Simulation summary

We ran r2SCAN on B hopping between interstitial positions in tetragonal Ru<sub>2</sub>Al<sub>3</sub> (I4/mmm) (highest saddle point along the three-dimensional migration path, B adjacent to 2 Ru and 2 Al) and found that its shortest boron-ruthenium distance is 1.86 Å, its shortest boron-aluminum distance is 2.05 Å, its B offset from the nearest ideal Ru position is 1.65 Å and its boron hopping distance is 2.26 Å.